Q: What does HSE06 hybrid DFT give for the point defect Ni_Ti in anatase (titania) (charge +2, spin 1, about C2 symmetry, nucleus: Ti with 6 O at 1.81 to 2.16 Å, 2.16 Å from the atom with the most spin, mean of 2 alike) (remark: not checked against measurements; a lower, rearranged state exists)?
A: The ⁴⁷Ti QCC is 31.4 MHz and the asymmetry of the EFG tensor is 0.10.